rhombohedral barium bismuth oxide (space group R3) was studied in r2SCAN, where its net moment equals 0.00 μB/atom.

Within PBEsol, Rb2BeSiTe2Se2 (space group C2/c) is found to have a net moment of 0.00 μB/atom.

triclinic B8 Cr3 Ni1 O24 Ru4 (space group P-1) was studied in r2SCAN (remark: the magnetic order is undecided), where its net moment equals 0.10 μB/atom.

Within r2SCAN+rVV10, PbTe23S12O84 (space group P1) is found to have a net moment of 0.00 μB/atom.